Computed values

* In2CuCo in P4/mmm: PBEsol density of states within about 0.4 eV of the Fermi level 0.495 states/eV per atom, largest spin moment on one atom 0.679 μB